PW6B95-D3(BJ)//ωB97X-D3(BJ) run on gas-phase oxidative addition Mo(CH2CHCH2)Cp(CO) + NH3 → MoH(CH2CHCH2)(NH2)Cp(CO) (remark: the same calculation in ωB97M-V missed its lab check on activation energies) finished: activation enthalpy at 298 K relative to the separated reactants on the singlet surface = 34.0 kJ mol⁻¹
r2SCAN-D4//PBE0-D3(BJ) run on the gas-phase reaction Si(CH3)3(OH) → Si(CH3)2(O) + CH4 (remark: the same calculation in ωB97M-V missed its lab check on main-group barriers) finished: activation enthalpy of an individual reaction step at 298 K = 243.6 kJ mol⁻¹
ωB97M-V//ωB97X-D3(BJ) run on protolytic elimination of CH₃CHCH₂ from Co(CH₂CHCH₂)(CO)₃ + CH₃OH to form Co(CH₃O)(CO)₃ in the gas phase (remark: this method missed its lab check on activation energies) finished: Δ‡H at 298 K (triplet PES, referenced to separated reactants) = 98.1 kJ mol⁻¹
ωB97M-V//PBE0-D3(BJ) run on gas-phase reaction Hf(NEt2)4 + H2S → Hf(NEt2)3(SH) + HNEt2 (remark: not checked against measurements; the barrier from the reactants' complex may be much higher) finished: single-step enthalpy barrier at 298 K from separated reactants = 3.8 kJ mol⁻¹, one-step Gibbs activation energy at 298 K and 1 bar with respect to the free reactants = 57 kJ mol⁻¹, one-step Gibbs activation energy at 500 K and 1 bar with respect to the free reactants = 92 kJ mol⁻¹, one-step Gibbs activation energy at 700 K and 1 bar with respect to the free reactants = 126 kJ mol⁻¹
PBE0-D3(BJ)//ωB97X-D3(BJ) run on gas-phase abstraction Ir(acac)(cod) + OH → Ir(cyclo[CH2CH2CHCHCH2CHCHCH])(acac) + H2O, acac: acetylacetonate, cod: 1,5-cyclooctadiene (remark: the same calculation in ωB97M-V missed its lab check on activation energies) finished: activation enthalpy at 298 K relative to the separated reactants on the doublet surface = -30.6 kJ mol⁻¹
CCSD(T)//PBE0-D3(BJ) run on gas-phase reaction InH2(vinyl) → InH3 + C2H2 (remark: not checked against measurements) finished: single-step barrier height in enthalpy at 298 K = 211.1 kJ mol⁻¹
CCSD(T)//ωB97X-D3(BJ) run on silyl-transfer reaction SiHCl₃ + Si₂H₆ → SiH₃SiCl₃ + SiH₄ in the gas phase (remark: not checked against measurements) finished: activation enthalpy at 298 K relative to the separated reactants on the singlet surface = 269.9 kJ mol⁻¹
PBE0-D3(BJ) run on the gas-phase reaction CH2CHCHCCH2 → CH2CCHCCH + H2 (remark: the same calculation in ωB97M-V missed its lab check on main-group barriers) finished: activation enthalpy of an individual reaction step at 298 K = 346.6 kJ mol⁻¹, transition-state entropy relative to reactants at 298 K and 1 bar, one step = -3 J/(mol K)
r2SCAN-D4//PBE0-D3(BJ) run on gas-phase reaction Cu(dmap)2 + HF → CuF(dmap) + Hdmap, dmap: 1-dimethylamino-2-propoxo (remark: not checked against measurements; the saddle lies below the separated products; the reactants first form a complex; the barrier from the reactants' complex may be much higher) finished: single-step enthalpy barrier at 298 K from separated reactants = -62.4 kJ mol⁻¹
PBE0-D3(BJ)//ωB97X-D3(BJ) run on gas-phase formation of SiClF₃ and AlCl₂F from SiF₄ and AlCl₃ via ligand exchange (remark: not checked against measurements; the saddle lies below the separated products) finished: activation enthalpy at 298 K relative to the separated reactants on the singlet surface = 20.7 kJ mol⁻¹
r2SCAN-D4//PBE0-D3(BJ) run on gas-phase reaction Ir(MeCp)(CO)2 + NH3 → Ir(NH2)(CO)2 + MeCpH (remark: not checked against measurements; the saddle lies below the separated products; the barrier from the reactants' complex may be much higher) finished: single-step enthalpy barrier at 298 K from separated reactants = 88.6 kJ mol⁻¹
r2SCAN-D4//PBE0-D3(BJ) run on the gas-phase reaction Se(NEtMe)2 → Se(NHMe)(NEtMe) + C2H4 (remark: not checked against measurements) finished: single-step barrier height in enthalpy at 298 K = 241.9 kJ mol⁻¹